near-interface Ga dangling bond (three N neighbours) with an extra Cl, SiO2 on polar-face Al0.25Ga0.75N, 0.6 Å into Al0.25Ga0.75N from its metal-face (0001) plane, which forms interface 1 with SiO2
functional: r2SCAN meta-GGA
remark: one site in one model; shallow levels aren't counted; a lower structure may be missing; the passivant doesn't stay bonded at the defect; the defect moves or rebonds away from this site
stable charge across the gap of Al0.25Ga0.75N: 0.00 e

Ga dangling bond (backed by three N) with Zn in place of the Ga near the interface of Al2O3 on Al0.25Ga0.75N(0001), at a depth of 0.8 Å in Al0.25Ga0.75N, measured from interface 1 between its Ga face (0001) and Al2O3
functional: HSE06 hybrid DFT
remark: one site in one model; shallow levels aren't counted
stable charge across the gap of Al0.25Ga0.75N: 0.00 e

an N vacancy with added O near the interface of Si3N4 on the polar faces of Al0.25Ga0.75N, 1.2 Å into the amorphous Si3N4 from interface 1, the metal face, (0001), of Al0.25Ga0.75N against Si3N4
functional: HISS
remark: one site in one model; shallow levels aren't counted
stable charge across the gap of Al0.25Ga0.75N: 1 e